| Formula | Symmetry | experimental value | Functional | Result |
|---|---|---|---|---|
| NaLiB2O4 | I-4 | - | r2SCAN+rVV10 | ΔEf -2.5 eV per atom |
| Hg3O2Cl2 | P21/c | density = 8.53 g/cm³ (monoclinic, black form) | r²SCAN | mass per unit volume 8.43 g/cm3; energy above the convex hull of competing phases 9 meV atom⁻¹; cohesive energy per atom 1.96 eV per atom |
| KH3 | Cmcm | - | PBE | ΔEf -0.1 eV per atom |
| SrCaSeS | P4/mmm | - | vdW-DF-cx | net spin moment 0.0 μ_B/atom |